PBEsol predicts that the P-on-Al substitutional defect at a CsCl-type RuAl Σ5 (310)[001] symmetric tilt CSL boundary (1.18 solute atoms per nm²) (remark: not checked against measurements) has a segregation energy from the same sort of site in bulk RuAl (negative if bound) (most stable site) of -0.59 eV.